DFT results

amorphous La<sub>2</sub>Si<sub>2</sub>O<sub>7</sub> network, reaction La-O + CH3OH → La-OCH3 + H-O of one molecule with one La-O bond, at one 2.16 Å bond picked for a low transition state and for a low product, with the attacked La bonded to 6 O, and the leaving O to 3 La at angles of 127° and 138° to the bond, before the molecule comes by r2SCAN+rVV10 (remark: a learned potential made the glass) -> partial charge of the attacked lanthanum from Bader analysis 2.17 e, Bader effective charge of the departing O atom -1.31 e